Crystal & Symmetry & Case & Method & Remark & ΔHf [eV/atom] & observed \\
\hline
KNp2Se6 & Immm & - & PBEsol & - & -0.9 & - \\
Ru2SrSe6 & No. 162 & - & r²SCAN & - & -0.6 & - \\
VNbHf2N4 & No. 2 & P-1 order with 60% unlike pairs & PBEsol & - & -1.6 & - \\
Ca2Pd2Sn3Pb & Cm & - & PBEsol & - & -0.7 & - \\
SnSc4Se3 & No. 65 & - & MS2 & doubtful: it includes the strain energy of another functional's geometry & -1.4 & - \\
CdNi3 & No. 139 & - & SevenNet-l3i5 (machine-learned potential) & - & 0.1 & - \\
USi2 & No. 191 & - & PBEsol & doubtful: the cell's symmetry or starting geometry may have kept it from a lower structure & -0.2 & USi2 (phase not stated): formation enthalpy = -129.8 kJ/mol (298 K) \\
ordered FeSn0.8Si0.2 & No. 123 & - & BEEF-vdW & doubtful: it includes the strain energy of another functional's geometry & 0.3 & - \\
CeAu2P2 & I4/mmm & - & PBEsol & - & -0.6 & - \\
BeNa2GeAs2 & No. 156 & - & r²SCAN & - & -0.4 & - \\
Al2CuAgTe4 & No. 82 & - & AM05 & - & -0.2 & - \\
Sc4AsTeSeS & Imma & Imma order with 100% unlike pairs & r²SCAN & - & -1.7 & - \\
CrHfZrC & No. 187 & - & MS0 & doubtful: it includes the strain energy of another functional's geometry & 0.0 & - \\
Nb2WO6 & No. 21 & - & r²SCAN & doubtful: it includes the strain energy of another functional's geometry & -2.1 & - \\
Ga2InAlPSb3 & No. 1 & P1 order with 83% unlike pairs & PBEsol & - & -0.1 & - \\
ScSiGe & No. 63 & - & PBEsol & - & -0.5 & - \\
Sn4GaMg3 & No. 47 & - & rMS-RPBEl & doubtful: it includes the strain energy of another functional's geometry & -0.1 & - \\
Mn4NiIn5 & P4/mmm & - & PET-OMat-S (machine-learned potential) & - & 0.1 & - \\
TaZr3C2 & No. 12 & - & HSE06 & doubtful: it includes the strain energy of another functional's geometry & -0.7 & - \\
AgNiCo & No. 156 & - & r²SCAN & doubtful: it includes the strain energy of another functional's geometry & 0.3 & - \\
Sc2Mg2O5 & No. 194 & - & PBEsol & - & -3.2 & - \\
AlPd2Ni3 & No. 12 & - & PBEsol & - & -0.2 & - \\
ReBaF6 & No. 166 & - & r²SCAN & - & -3.1 & - \\
ZnO & No. 221 & - & PBEsol & - & -0.8 & ZnO (phase not stated): formation enthalpy = -84 kcal/mol (fused) \\